| Crystal | Case | Functional | Shortest bond from adsorbate N to surface Mo [Å] | Shortest bond from adsorbate O to surface Mo [Å] | N-O bond length within the adsorbate [Å] |
|---|---|---|---|---|---|
| NO adsorbate on the Mo(110) slab with a pre-existing adlayer of 2.3 Cp rings/nm² | 1.75 nm² of surface per periodic cell | rev-vdW-DF2 | 2.00 | 2.07 | 1.46 |